| Compound | Symmetry | System | Theory | Remark | Result |
|---|---|---|---|---|---|
| GaIn3SSe3 | P3m1 | - | r2SCAN+D4 | - | me* 0.13 m_e |
| MoReS4 | Pm | +0.5% uniaxial deformation along [100] | r2SCAN+D3(BJ) | - | atomic volume 17.8 Å³ per atom |
| HfN3NbTa | Imm2 | +2.4% uniaxial deformation along [001] | PBE | - | N(E) within ~0.2 eV of EF 0.290 states/eV per atom; strain energy per atom 5.476 meV per atom; uniaxial stress (tension positive) 6.644 GPa |
| SSeW | P-6m2 | under biaxial strain of -2.4% in the (0001) plane | GFN1-xTB (tight binding) | - | strain energy per atom 14.96 meV per atom; avg. in-plane stress (+ = tension) -5.826 GPa |
| MnNNaO4 | Pnma | - | r²SCAN | - | net spin moment 0.00 Bohr magnetons per atom |
| Ge2Si2Ti3V | Pmmm | - | TPSS | doubtful: it includes the strain energy of another functional's geometry | E_form -0.48 eV/atom |
| C4Hf3Nb3 | P3m1 | under 5 GPa pressure | MACE-MPA-0 (machine-learned potential) | - | atomic volume 14.0 Å³ per atom |
| PtS4Sn | C2/m | lattice parameters set to SnPtSe4 values | LDA | - | calculated minimum direct band gap 0.905 eV |
| CuInNiSn | Pmn21 | - | LDA | - | atomic volume 16.2 Å³ per atom |
| AlAsGaP | Pmm2 | under biaxial strain of +1% in the (001) plane | LDA | - | calculated VBM–CBM gap 1.27 eV |
| GaInPSb | P3m1 | - | PBE | - | N(E) within ~0.2 eV of EF 0.151 states/eV per atom; average Fermi velocity 3.221 10⁵ m/s |
| KLaTi2O6 | Amm2 | +1% biaxial strain in the (001) plane, other dimensions held | RPBE | - | strain energy per atom 2.092 meV per atom; avg. in-plane stress (+ = tension) 3.015 GPa |
| AlCdInO4 | R3m | +2% uniaxial deformation along [0001] | PBE | doubtful: the differences between the cells may be largely numerical noise or rounding | me* 0.20 m_e |
| ordered Hf0.5Zr0.5O2 | Pmmn | - | GW (G0W0@PBEsol) | - | calculated minimum direct band gap 5.980 eV |
| Zr5CuPb3 | P63/mcm | +0.5% biaxial strain in the (10-10) plane | EAM (force field) | - | atomic volume 26.1 Å³ per atom |
| Ge2HfO8Si | Immm | - | PBE | - | ρ 6.493 g/cm³; average nearest-neighbor distance 1.871 Å; unit cell dimension a 5.926 Å; lattice parameter b 6.325 Å; c 6.548 Å; avg. NN distance at the Hf site (6 neighbors) 2.058 Å |